DFT results

Calculations on ordered Cs₀.₅K₀.₅PbAs [P3m1, trigonal] with r2SCAN shifted to the HSE06 gap+SOC yield a n_⊥c (λ = 589 nm) of 3.82 and an index of refraction along c at a wavelength of 589 nm of 2.89.
With r2SCAN+U shifted to the HSE06 gap, we obtain for BaNi₂O₈V₂ [R3̄, rhombohedral] a n_⊥c (λ = 589 nm) of 2.15 and an index of refraction along c at a wavelength of 589 nm of 2.16.
Calculations on CuGa₄InTe₈ [P4̄2m, tetragonal] with r2SCAN+rVV10 shifted to the HSE06 gap yield a n_⊥c (λ = 589 nm) of 3.48 and an index of refraction along c at a wavelength of 589 nm of 3.98.
Calculations on Ba₂Cu₂F₁₁Y [P3₂, trigonal] with r2SCAN shifted to the HSE06 gap yield a n_⊥c (λ = 589 nm) of 1.52 and an index of refraction along c at a wavelength of 589 nm of 1.51.
With r2SCAN shifted to the HSE06 gap, we obtain for CuGe₂O₇Rb₄ [P1̄, triclinic] a principal refractive index at 589 nm (31° from b) of 1.59, a n (λ = 589 nm, E at 23° to a) of 1.60 and a 589 nm refractive index for polarization 43° off the c-axis of 1.67.
Calculations on Mg₂N₄PSc [Pmn2₁, orthorhombic] with r2SCAN shifted to the HSE06 gap yield a RI at 589 nm (along a) of 2.17, a refractive index n_b at 589 nm of 2.15 and an index of refraction along c at a wavelength of 589 nm of 2.18.
With r2SCAN+U shifted to the HSE06 gap, we obtain for Mn₂O₄Ra [P2₁/m, monoclinic] a refractive index n_b at 589 nm of 1.94, a refractive index along c* at a wavelength of 589 nm of 2.12 and a RI at 589 nm (along a) of 2.22.
With r2SCAN+rVV10 shifted to the HSE06 gap, we obtain for BiBr₆Ce [C2/m, monoclinic] a refractive index n_b at 589 nm of 1.89, a n (λ = 589 nm, E at 47° to a) of 1.96 and a 589 nm refractive index for polarization 29° off the c-axis of 1.96.